a free-standing (011) film of 8 cation layers cut from monoclinic (P21/c) Hf0.5Zr0.5O2, Hf and Zr in alternate planes, with 2 × (O replaced by 2 F) on each face per 38 Å² cell
functional: one-shot HSE06 on r²SCAN+rVV10 orbitals and geometries
remark: this method missed its lab check; the k-mesh can miss a band edge
ionization energy from the bulk VBM averaged over both surfaces: 10.38 eV

a free-standing (110) film of 8 cation layers cut from monoclinic (P21/c) HfO2, with 3 × (O replaced by NH) on each face per 38 Å² cell
functional: HSE06 on r²SCAN+rVV10 geometries
remark: not checked against measurements; sensitive to the arrangement of H; the k-mesh can miss a band edge
VBM depth below the mean vacuum level of the two faces: 5.21 eV
E_vac − E_CBM averaged over both faces: 1.10 eV
calculated band gap (counting any surface states): 4.1 eV